First-principles data

perovskite-type BaZrO3 in which tantalum replaces 1 of the zirconium atoms and nitrogen replaces 1 of the oxygen atoms in 8 formula units, most stable of the configurations tested, unstressed, P4 space group
functional: r2SCAN+rVV10
remark: not checked against measurements; its symmetry isn't settled
ECoN(Zr): 6
maximum displacement d_max of Zr from its ideal site: 0.02 Å
mean distance between tantalum and its coordinating neighbours: 2.020 Å
length of the shortest bond to any tantalum atom: 1.894 Å
ECoN(Ta): 5.6
maximum displacement d_max of Ta from its ideal site: 0.13 Å

perovskite SrZrO3 with 1 Zn substituting for Zr and 1 O vacancy per 8 formula units, most stable of the configurations tested, unstressed, P1 space group
functional: r2SCAN+rVV10
remark: not checked against measurements
ECoN(Zr): 5.8
maximum displacement d_max of Zr from its ideal site: 0.18 Å
mean distance between zinc and its coordinating neighbours: 2.057 Å
length of the shortest bond to any zinc atom: 2.009 Å
ECoN(Zn): 5
maximum displacement d_max of Zn from its ideal site: 0.09 Å

Ge-doped BaZrO3 perovskite (1 Ge replacing Zr per 8 f.u.), stress-free, space group Pm-3m
functional: r2SCAN+rVV10
remark: not checked against measurements; its symmetry isn't settled
ECoN(Zr): 5.9
maximum displacement d_max of Zr from its ideal site: 0.00 Å
mean distance between germanium and its coordinating neighbours: 1.979 Å
length of the shortest bond to any germanium atom: 1.979 Å
ECoN(Ge): 6
maximum displacement d_max of Ge from its ideal site: 0.00 Å